Computed values

When the (001) Au$_4$Cu$_4$Ge surface (I4/mmm) (3.8 Å thick film) is calculated with HISS, the computed bandgap is 0.00 eV.
We ran hybrid DFT (HSE06) on a (100) film of Fe$_5$Pt$_5$Pd$_2$ (about 12 Å thick, orientation given in the ordered crystal's axes, with cobalt in place of the outermost iron) and found that its work function φ is 4.90 eV.
We ran hybrid DFT (HSE06) on the (11$\bar{2}$0) ordered TiW$_{0.5}$Mo$_{0.5}$C$_2$ surface (R3m) (6.1 Å thick film) and found that its work function φ is 4.12 eV.
We ran DFT (PBEsol) on Sc replacing Al (site 2 of 5) in titanium trialuminide (TiAl$_3$) (I4/mmm) (4.17% Sc doping) and found that its DOS within ~0.4 eV of E$_F$ is 0.475 states/eV per atom.
We ran MACE-MPA-0 (machine-learned potential) on Ag$_9$Cu (P4/m) and found that its volume is 17.5 Å3/atom.
When BaPtO3 (C2/m) is calculated with MACE-MPA-0+D3(BJ) (machine-learned potential), the incompressibility is 80 GPa.
We ran DFT (r2SCAN) on copper(I) tetracyanoborate (CuBC$_4$N$_4$) (P$\bar{4}$3m) and found that its median energy of optical transitions is 7.674 eV.
When vanadium replacing Ti (site 1 of 2) in ordered Hf$_{0.5}$Ti$_{2.5}$NbN$_4$ (I4/mmm) (site fraction 1/10) is calculated with DFT (PBEsol), the substitutional energy is 1.61 eV.
When YSc3Al2N6 (Cm) is calculated with DFT (PBEsol), the ΔE$_f$ is -1.65 eV per atom.
We ran hybrid DFT (HSE06) on the (110) ScNi$_2$Al surface (Fm$\bar{3}$m) (8.5 Å thick film) (remark: doubtful: it includes the strain energy of another functional's geometry) and found that its specific surface energy is 1.53 J m⁻².
We ran r2SCAN+SOC on Ti replacing Hf in HfZrCTe (P$\bar{3}$m1) (site fraction 1/8) and found that its DOS within ~0.4 eV of E$_F$ is 0.264 states/eV per atom.
When a sheet of WMo$_2$S$_6$ (Cm) (layer count 4) is calculated with r2SCAN+D3(BJ)+SOC, the electron band mass is 0.39 m_0.